borophosphosilicate glass (Si28B6P4O75, B:P:Si = 3:2:14), reaction P-O + CH3OH → P-OCH3 + H-O of one molecule with one P-O bond, transition-state structure at a typical bond of length 1.57 Å, where the P under attack has 4 O neighbors and the departing O has 1 P and 1 Si, at 123° to the bond by r2SCAN+rVV10 (remark: the glass is a bond-switching model) -> net charge on the attacked P by Bader partitioning 3.64 e, partial charge (Bader) on the leaving O -1.49 e, Bader charge on the O atom of the molecule -1.26 e, Bader charge of the transferred hydrogen 0.66 e
PSG with a cation fraction P/(P + Si) of 1/9 (model Si32P4O74), reaction P-O + CH3OH → P-OCH3 + H-O of one molecule with one P-O bond, bare site, d(P–O) = 1.59 Å at one site picked for a low product energy, attacked P coordination 4 O, leaving O coordination 2 P, ∠ to bond 132° by r2SCAN+rVV10 (remark: the glass is a bond-switching model) -> net charge on the attacked P by Bader partitioning 3.75 e, partial charge (Bader) on the leaving O -1.55 e